First-principles data

compound & space group & functional & result \\
\hline
YRe2 & P63/mmc & r2SCAN & bulk resistivity times mean free path along the axis where the product is largest 15.1 ×10⁻¹⁶ Ω m² \\
Ti$_{3}$Ir$_{2}$Zn$_{2}$ & Cmmm, No. 65 & r2SCAN & bulk resistivity times mean free path along the axis where the product is largest 32.9 ×10⁻¹⁶ Ω m² \\
HfTi$_{2}$AlC & P4/mmm, No. 123 & r2SCAN & bulk resistivity times mean free path along the axis where the product is largest 15.1 ×10⁻¹⁶ Ω m² \\
SrLa$_{3}$Ga$_{2}$ & Pmc2$_{1}$, No. 26 & r2SCAN & bulk resistivity times mean free path along the axis where the product is largest 90.5 ×10⁻¹⁶ Ω m²; spin polarization of the current 79 % \\
CaCuAgSi$_{2}$ & I$\bar{4}$m2, No. 119 & r2SCAN & bulk resistivity times mean free path along the axis where the product is largest 16.1 ×10⁻¹⁶ Ω m² \\
TiNb$_{2}$C$_{3}$ & C2/m, No. 12 & r2SCAN & bulk resistivity times mean free path along the axis where the product is largest 11.7 ×10⁻¹⁶ Ω m² \\
MnTaS$_{4}$ & C2/m, No. 12 & r2SCAN+rVV10 & bulk resistivity times mean free path along the axis where the product is largest 119 ×10⁻¹⁶ Ω m²; spin polarization of the current 55 % \\
CoIr & P4/mmm, No. 123 & r2SCAN & bulk resistivity times mean free path along the axis where the product is largest 10.4 ×10⁻¹⁶ Ω m² \\
SrLa$_{4}$Se$_{5}$ & C2/m, No. 12 & r2SCAN+rVV10 & bulk resistivity times mean free path along the axis where the product is largest 29.5 ×10⁻¹⁶ Ω m² \\
Mg$_{2}$Ni$_{2}$Sn & C2/c, No. 15 & r2SCAN & bulk resistivity times mean free path along the axis where the product is largest 17.5 ×10⁻¹⁶ Ω m² \\
RhPt$_{9}$Al$_{2}$ & P4/mmm, No. 123 & r2SCAN & bulk resistivity times mean free path along the axis where the product is largest 15.0 ×10⁻¹⁶ Ω m²; spin polarization of the current 6 % \\
NbCuZn & P2$_{1}$/m, No. 11 & r2SCAN & bulk resistivity times mean free path along the axis where the product is largest 15.5 ×10⁻¹⁶ Ω m² \\
YPd2Sn2 & P4/nmm & r2SCAN & bulk resistivity times mean free path along the axis where the product is largest 16.2 ×10⁻¹⁶ Ω m² \\
Ba$_{2}$Cu & I4/mmm, No. 139 & r2SCAN+rVV10 & bulk resistivity times mean free path along the axis where the product is largest 28.7 ×10⁻¹⁶ Ω m² \\
Ba$_{3}$Au$_{4}$In$_{7}$ & C2/m, No. 12 & r2SCAN & bulk resistivity times mean free path along the axis where the product is largest 32.9 ×10⁻¹⁶ Ω m² \\
Cr$_{6}$BC$_{3}$ & Amm2, No. 38 & r2SCAN & bulk resistivity times mean free path along the axis where the product is largest 66.3 ×10⁻¹⁶ Ω m² \\
Ta$_{4}$NbCr & P4/mmm, No. 123 & r2SCAN & bulk resistivity times mean free path along the axis where the product is largest 14.0 ×10⁻¹⁶ Ω m²; spin polarization of the current -6 % \\
YPd$_{2}$ZnGa$_{2}$ & P$\bar{3}$m1, No. 164 & r2SCAN & bulk resistivity times mean free path along the axis where the product is largest 18.7 ×10⁻¹⁶ Ω m² \\
Sc$_{3}$Co$_{2}$Pt & P4/mmm, No. 123 & r2SCAN & bulk resistivity times mean free path along the axis where the product is largest 17.3 ×10⁻¹⁶ Ω m²; spin polarization of the current 51 % \\
Cr$_{2}$CoIr & I4/mmm, No. 139 & r2SCAN & bulk resistivity times mean free path along the axis where the product is largest 21.0 ×10⁻¹⁶ Ω m² \\
CeMgAg & P$\bar{6}$2m, No. 189 & r2SCAN & bulk resistivity times mean free path along the axis where the product is largest 30.7 ×10⁻¹⁶ Ω m²; spin polarization of the current -23 % \\
Sc2Mg2Ag2CdTl & P-4m2 & r2SCAN & bulk resistivity times mean free path along the axis where the product is largest 20.5 ×10⁻¹⁶ Ω m² \\
Ti$_{2}$Pt$_{2}$Au & P4/mbm, No. 127 & r2SCAN & bulk resistivity times mean free path along the axis where the product is largest 17.6 ×10⁻¹⁶ Ω m² \\
GeVS2 & P63/mmc & r2SCAN & bulk resistivity times mean free path along the axis where the product is largest 60.5 ×10⁻¹⁶ Ω m² \\